Simulation summary

Q: What does GAM give for InGa3AsBi3 [Amm2, orthorhombic] (under biaxial strain of +1% in the (001) plane)?
A: The cell volume per atom is 36 A^3/atom.

Task: estimate the HSE12 result for HfTiZr2N [Pmmm, orthorhombic].
Answer: cell volume per atom 17 A^3/atom